Calculated properties

crystal, space group, case, functional, remark, result
gaseous Sb(NCO)3, -, name: tris(isocyanato)antimony, CCSD(T)//ωB97X-D3(BJ), not checked against measurements, vertical ionization energy 10.67 eV; adiabatic ionization energy 10.06 eV; vertical electron affinity 0.48 eV; adiabatic electron affinity 1.89 eV; anion vertical detachment energy 3.78 eV
RuSi, #221, "vacancy-mediated migration of lithium, replacing silicon, with a silicon-site vacancy as its partner", optB86b-vdW on r2SCAN geometries, the same calculation in r2SCAN missed its lab check; may not be converged with the cell's size, activation energy of diffusion at a fixed vacancy concentration 2.49 eV
an O vacancy with added 2 H near the interface of amorphous Al2O3 on amorphous SiO2, -, 1.7 Å into the amorphous SiO2 from interface 1, HSE06, one site in one model, "net spin moment (charge state +1) 1 μB; largest Hirshfeld spin of one atom, on Si (charge state +1) 0.40 μB"
Os, P63/mmc, "free-standing 1.08 nm thick (0001) film, 5 atomic layers, with 7.7 O atoms/nm² adsorbed in an ordered layer on the top face", r2SCAN, this method missed its lab check on elements' work functions, work function (mean of the top and bottom faces) 5.50 eV
wurtzite InN, P63mc, "Ti on In's site, charge +1, no free-carrier scattering, 1e20 defects/cm³", PBEsol (partly with r2SCAN force constants) + T-matrix and Boltzmann transport, "the same calculation in r2SCAN missed its lab check on dopants that give free carriers; from a small supercell, whose images affect the defect strongly; the host's gap nearly or wholly closes in this functional", mean phonon-defect scattering rate from the mass change alone (0.5 THz) 0.0072 ns⁻¹; mean phonon-defect scattering rate from the mass change alone (1 THz) 0.11 ns⁻¹; mean phonon-defect scattering rate from the mass change alone (1.5 THz) 0.54 ns⁻¹; mean phonon-defect scattering rate from the mass change alone (2 THz) 1.7 ns⁻¹; mean phonon-defect scattering rate from the mass change alone (3 THz) 16 ns⁻¹; mean phonon-defect scattering rate from the mass change alone (4 THz) 40 ns⁻¹
"SiO₂(101) (α-cristobalite, OSiMe3: 2.4 nm⁻², OH: 2.4 nm⁻²)", -, "N atom (in a molecule with no bond to the surface; bonded to 2 C and Mo; one of 2 alike) of intact adsorbed Mo(NtBu)2(NMe2)2, areal coverage of 0.61 per square nanometer", r2SCAN+rVV10, one of several forms of this termination, bond length N-C 1.45 Å; bond length N-Mo 1.97 Å; height above the adsorbate-free surface's top heavy atom 0.2 Å
interstitial Mo in amorphous GeSe, -, averaged over cells with only the lowest-energy site of each counted, DD-PBE0 on r2SCAN geometries, not checked against measurements; a learned potential made the glass; charge or spin leaves the guest in some cells, transition level above valence band (+4/+3) 0.00 eV
compressively strained SiO₂/Si(001) (1.5% biaxial), -, O atom (bonded to 2 Si at 1.60 to 1.71 Å with an angle of 140°; 3.0 Å from the defect's centre; 1.8 Å into the amorphous SiO2 from the interface) at interstitial O (charge -1; spin moment 1 μB; 4.1 Å into the amorphous SiO2 from the interface) in a stack, PBEsol ΔSCF on HSE06 geometries, atoms' shifts narrowly missed their lab check; one small model of the interface; includes a wider rearrangement of the stack; atoms move off their sites; a lower structure may be missing, final-state (screening) part of the O 1s shift (relative to the same atom without the defect) -0.85 eV
second transition state in the aqueous cleavage of the Si-N bond of Si(OH)F2-NHSiH3 (a cluster model of silicon nitride) by F⁻ with NH4⁺, -, "3 further explicit waters, etchant at 1 mol/L, its parts already together, associative path; at this point: 2 H transfers", B3LYP-D4/C-PCM, -, Si-N distance (bond to the leaving group) 1.804 Å; magnitude of the imaginary frequency 939 cm-1
heavily iodine-doped SnO₂ (P42/mnm) with 1.04% oxygen-site substitution (5.7×10²⁰ cm⁻³), -, "neutral dopants in periodic images, cell of undoped host at r2SCAN, Cs, no SOC", r2SCAN, "not checked against measurements; another form is close in energy, and other methods may prefer it", calculated mean energy of the I p level in the gap (above the valence band edge) 0.20 eV; calculated bottom of the I p level in the gap (above the valence band edge) 0.18 eV; calculated top of the I p level in the gap (above the valence band edge) 0.22 eV; filling of the I p level in the gap 100 %; share on I of the I p level in the gap 34 %
"AlN(10-10), with one NH2 on each top Al and one H on each top N", -, "C atom (in C5H7O2, which has no bond to the surface; bonded to H and 2 C) of reacted acetylacetone (enol) (split into C5H7O2 (with no bond to the surface) and H (on N)), coverage 1.08 per nm²", r2SCAN ΔSCF on r2SCAN+rVV10 geometries, not checked against measurements; other products may be lower, core-level C 1s binding-energy shift (relative to C bonded to H and 2 C in gaseous Hacac) -2.11 eV; initial-state part of the C 1s shift (relative to C bonded to H and 2 C in gaseous Hacac) -0.90 eV; final-state (screening) part of the C 1s shift (relative to C bonded to H and 2 C in gaseous Hacac) -1.21 eV
the aqueous cleavage of the Si-O bond of Si(OSiH3)2(O⁻)-OSiH3 (a cluster model of SiO2 in an alkali) by water (helped by H3PO4), -, "3 further explicit waters, etchant at 1 mol/L, associative path", PBE0-D3(BJ)/SMD//B3LYP-D4, this method missed its lab check, "Gibbs energy of the reactant complex relative to the separated reactants (25 °C) -50.6 kJ/mol; Gibbs energy of the first intermediate relative to the separated reactants (adduct, 25 °C) 1.3 kJ/mol; Gibbs energy of the second transition state relative to the separated reactants (H transfer, 25 °C) 0.5 kJ/mol; Gibbs energy of the second intermediate relative to the separated reactants (adduct, 25 °C) -4.5 kJ/mol; Gibbs energy of the third intermediate relative to the separated reactants (adduct, 25 °C) -1.9 kJ/mol; Gibbs energy of the fourth transition state relative to the separated reactants (Si-O breaks, 25 °C) 5.7 kJ/mol"
amorphous GaZnO_x (Ga/Zn = 1/1), -, "Ga atom (bonded to 4 O; 3.46 Å from the defect) at an O vacancy with one H 2.4 Å away (charge -1; as H on metal; the missing O was bonded to 1 Ga and 2 Zn; the metals nearest to the vacant site are Ga at 1.4 Å, Zn at 1.6 Å, Zn at 1.7 Å, Ga at 3.3 Å and Ga at 3.4 Å)", LAK on r2SCAN geometries, such values missed their lab check; a learned potential made the glass; metals trap two of the electrons, quadrupole coupling C_Q of ⁷¹Ga 20.7 MHz
an N vacancy near the interface of pseudomorphic Al0.5Ga0.5N on GaN(0001), -, "4.1 Å into the Al0.5Ga0.5N from interface 2, the N face, (000-1), of GaN against Al0.5Ga0.5N, at a site bonded to 2 Al + 2 Ga", r2SCAN, one site in one model; shallow levels aren't counted, stable charge across the gap of GaN 1 e
"thermal ALD of Ni2Al3 on Al-terminated Ni2Al3(10-11) from NiCp2, then Al(CH3CH(CH2)CH3)3", -, "doses: 10 Pa for 2 s then 100 Pa for 10 s, with 5 s purges", a mean-field microkinetic model on r2SCAN+rVV10//rev-vdW-DF2 (worse than guessing on published processes), "this model missed its lab check; the model has no sink for the precursor's carbon, so any that stays limits growth; the cycles deposit an excess of the co-reactant's metal, with solid Al4C3 favoured; the co-reactant alone keeps depositing its own metal; not yet steady", net Al growth per cycle (300 °C) 25000 atoms/nm²; net Ni growth per cycle (300 °C) 0.00 atoms/nm²; net Al growth per cycle (400 °C) 57000 atoms/nm²; net Ni growth per cycle (400 °C) 0.00 atoms/nm²
wurtzite ZnO with S on 8.33% of the anion sites, -, "stress-free, Zn48O44S4 cell", LDA, not checked against measurements, static permittivity perpendicular to c (at fixed strain) 9.53; static permittivity along c (at fixed strain) 10.45